Simulation summary

Task: estimate the r²SCAN result for FeCo2Pt6 (space group C2/m, no. 12).
Answer: J_s 0.86 T and DOS spin polarization at E_F -39 %

Task: estimate the r2SCAN+U result for K3LiMn2Cl9 (space group P-3m1, no. 164).
Answer: minimum Mn–Cl interatomic distance 2.40 angstrom, minimum Li–Cl interatomic distance 2.52 angstrom and minimum K–Cl interatomic distance 3.43 angstrom

Task: estimate the r2SCAN+rVV10 result for Rb2Cr2UTe6 (space group C2/m, no. 12).
Answer: effective mass of electrons 1.20 mₑ

Q: What does r2SCAN+U give for Li2HgNiF6 (space group P21/c)?
A: The total magnetic moment per atom is 0.00 μ_B/atom.

Task: estimate the r²SCAN result for SrAgBeF5 (space group Cmcm, no. 63).
Answer: calculated lowest direct bandgap 2.87 eV

Q: What does r²SCAN give for Na4RuN3 (space group Cc, no. 9)?
A: The volume is 15.9 Å³/atom.

Task: estimate the r2SCAN+rVV10 result for CsNpSe2 (space group P6_3/mmc, no. 194).
Answer: local magnetic moment on Np 3.76 μ_B and local magnetic moment on Se -0.04 μ_B

Q: What does r²SCAN give for Ag3ZnF6 (space group P21/c)?
A: The average QTAIM atomic volume of Ag is 17.3 Å3, the average QTAIM atomic volume of Zn is 8.3 Å3 and the average QTAIM atomic volume of F is 12.6 Å3.

Q: What does r²SCAN give for Y4Co3Ge8 (space group Pmm2, no. 25)?
A: The 4p orbital population per Ge atom (occupied states) is 2.9 and the band center ε_4p − E_F of occupied Ge states is -3.30 eV.

Task: estimate the r²SCAN result for Ba3IrO7 (space group P4/mbm, no. 127).
Answer: bulk-to-shear modulus ratio 2.84, longitudinal speed of sound 4.24 km/s, S-wave velocity V_S 2.07 km/s, Debye velocity 2.33 km/s, Debye temperature 277 K and κ_ph,min 0.74 W/m·K

Q: What does r2SCAN+U shifted to the HSE06 gap give for MnSO4 (space group Pmn2_1, no. 31)?
A: The index of refraction along a at a wavelength of 589 nm is 1.69, the refractive index at 589 nm for light polarized along b is 1.71 and the RI at 589 nm (along c) is 1.71.

Task: estimate the r²SCAN result for BaNiZn11 (space group C2/m, no. 12).
Answer: bare intraband plasma frequency ħω_p 4.85 eV, minimum Drude plasma frequency over polarization directions 4.30 eV, lowest bulk plasmon energy 11.57 eV, plasmonic FOM (−Re ε/Im ε) at 633 nm 0.37, total solar absorptance of an opaque surface 28 % and fraction of daylight transmitted by a 10-nm-thick film 15 %

Task: estimate the r²SCAN result for Ni3As2 (space group C2/m, no. 12).
Answer: formation energy -0.21 eV/atom

Q: What does r²SCAN give for GdCoRu (space group Imma, no. 74)?
A: The J_s is 1.17 T and the DOS spin polarization at E_F is 45 %.

Task: estimate the r²SCAN result for Zr3Cr8Al (space group P1, no. 1).
Answer: free-carrier plasma frequency 1.02 eV, RMS Fermi velocity 0.95 ×10⁵ m/s, electrical resistivity times electron MFP 49.1 ×10⁻¹⁶ Ω m², ω_p,min 0.86 eV, plasma frequency along the direction where it is highest 1.18 eV and best-axis ρλ 37.9 ×10⁻¹⁶ Ω m²

Task: estimate the r2SCAN+rVV10 result for BaAs (space group Immm).
Answer: calculated lowest direct bandgap 0.84 eV

Q: What does r2SCAN+rVV10 give for the 193Ir Mössbauer spectrum of K3IrCl6 (space group P2_1/c, no. 14)?
A: The mean isomer shift δ with respect to metallic iridium is -2.06 mm/s.

Task: estimate the r2SCAN+rVV10 result for Fr2LiEuAt6 (space group Fm-3m, no. 225).
Answer: formation energy -1.32 eV/atom

Task: estimate the r²SCAN result for V6RhSi (space group Pm-3, no. 200).
Answer: lightness in the CIE L*a*b* color space 85, CIELAB a* (+ red, − green) -1, yellowness (b*) 5 and metric chroma C*_ab 5

Task: estimate the r²SCAN result for TiSn2 (space group I4/mcm).
Answer: total magnetic moment per atom 0.00 μ_B/atom

Q: What does r²SCAN give for ZrV2Se4 (space group Cm, no. 8)?
A: The volume is 21.1 Å³/atom.

Q: What does r²SCAN give for Ca2MnIr3Ga4 (space group P-4m2, no. 115)?
A: The D(E_F) with spin-orbit interaction is 0.48 per eV per atom.

Task: estimate the r²SCAN result for SrNiIrB2 (space group I-4m2, no. 119).
Answer: volume 14.9 Å³/atom

Q: What does r²SCAN give for YCo4Ga (space group F-43m, no. 216)?
A: The DOS at the Fermi level is 1.15 per eV per atom.